Formula	System	Theory	Cu 3d AO contribution to the excess-electron MO (optimized anion) [%]	Br 4p AO contribution to the excess-electron MO (optimized anion) [%]	Cl 3p AO contribution to the excess-electron MO (optimized anion) [%]	RMS orbital radius of the additional electron in the relaxed negative ion [Å]
gaseous CuClBr	name: bromochlorocopper	ωB97M-V//ωB97X-D3(BJ)	60	24	16	1.7